Simulation summary

crystal	space group	system	method	remark	spin polarisation near the Fermi level [%]
L10 FeNi(110) slab	-	10.5 Å film	r²SCAN	doubtful	-66.93
AuCoFe2(110) slab	Pmmm	8.7 Å film	LDA	doubtful	-76.36